DFT results

[ωB97X-D3(BJ)] gaseous VO2⁺, singlet, cation of: vanadium dioxide: Hirshfeld charge on V = 1.28 e, partial charge per O atom (Hirshfeld) = -0.14 e
[scalar-relativistic Hartree-Fock] isolated neutral B–Ba atom pair, lowest electronic state found, classical scattering by the repulsive part of the potential, by centre-of-mass energy (remark: not checked against measurements): diffusion cross section at 100 eV = 3.10 Å², diffusion cross section at 300 eV = 1.66 Å², diffusion cross section at 1000 eV = 0.744 Å², diffusion cross section at 3000 eV = 0.311 Å²